We ran r2SCAN+rVV10 on the (0001) surface of Y2SnI2 (R-3m) and found that its surface formation energy is 0.11 J/m2.
We ran DFT-r2SCAN on the (103) surface of CuHgTe2 (I-42d) and found that its surface formation energy is 0.28 J/m2.
We ran r2SCAN+rVV10 on the chalcopyrite CuAlSe2 (110) surface (I-42d) and found that its surface formation energy is 0.60 J/m2.
When the Rb2MnO4 (101) surface (Pnma) is calculated with DFT-r2SCAN, the surface formation energy is 0.28 J/m2.
When the (110) surface of Li2CdSiS4 (Pmn21) is calculated with DFT-r2SCAN, the surface formation energy is 0.34 J/m2.
We ran r2SCAN+rVV10 on the (20-21) surface of Zr2InN (P63/mmc) and found that its surface formation energy is 1.82 J/m2.
We ran DFT-r2SCAN on the scheelite-type AgTcO4 (123) surface (I4_1/a) and found that its surface formation energy is 0.27 J/m2.
When the CsYSe2 (10-11) surface (R-3m) is calculated with r2SCAN+rVV10, the surface formation energy is 0.55 J/m2.
We ran r2SCAN+rVV10 on the Ag2GeSeS2 (121) surface (Imm2) and found that its surface formation energy is 0.45 J/m2.
When the YMgCo2Ni2 (103) surface (Imm2) is calculated with DFT-r2SCAN, the surface formation energy is 1.75 J/m2.
When the Nb6Mo5Os (015) surface (Immm) is calculated with DFT-r2SCAN, the surface formation energy is 3.10 J/m2.
When the (103) surface of ThMn2Ge2 (I4/mmm) is calculated with DFT-r2SCAN, the surface formation energy is 1.18 J/m2.
We ran DFT-r2SCAN on the L21 Rh2FeSn (111) surface and found that its surface formation energy is 1.67 J/m2.
We ran DFT-r2SCAN on the W5N6 (11-22) surface (P6_3/mcm) and found that its surface formation energy is 2.75 J/m2.
We ran DFT-r2SCAN on the (01-15) surface of La4Sb3S (R-3m) and found that its surface formation energy is 0.68 J/m2.
We ran DFT-r2SCAN on the SrCu2SiSe4 (001) surface (I222) and found that its surface formation energy is 0.31 J/m2.
When the (101) surface of LiSr2Ga7 (C222) is calculated with DFT-r2SCAN, the surface formation energy is 0.86 J/m2.
We ran RPBE on the CuSiPSe (01-15) surface (R3m) and found that its surface formation energy is 0.34 J/m2.
When the spinel ZnGa2O4 (311) surface is calculated with DFT-r2SCAN (remark: may be polar), the surface formation energy is 1.56 J/m2.
We ran DFT-r2SCAN on the CuNi9O10 (120) surface (P-1) and found that its surface formation energy is 1.01 J/m2.
We ran DFT-r2SCAN on the ErAuGe (0001) surface (P6_3mc) and found that its surface formation energy is 1.42 J/m2.
We ran r2SCAN+rVV10 on the (10-11) surface of Ge3N4 (P31c) (remark: may be polar) and found that its surface formation energy is 2.42 J/m2.
When the (210) surface of Zr2N (P42/mnm) is calculated with r2SCAN+rVV10, the surface formation energy is 2.27 J/m2.
We ran DFT-r2SCAN on the CaIrGa3 (221) surface (Pm-3m) and found that its surface formation energy is 1.18 J/m2.